Simulation summary

Compound, Case, Functional, Remark, Computed Ru–O(P=O) bond length [angstrom], Ru–O bond length for the oxo ligand [angstrom], Bond distance between ruthenium and the hydroxyl oxygen [angstrom], Length of the Ru–O(aqua) bond [angstrom]
[RuO₂(H₂PO₄)(OH)(H₂O)] (solvent: water), "trigonal bipyramidal, singlet, ligand bound by 1 phosphoryl O, protonated at phosphoryl O ×2; ligand, in any protonation state: phosphate", B3LYP-D4/C-PCM with no outer waters, "a closed shell was kept, though an open one is lower", 2.000, 1.681, 1.875, 2.132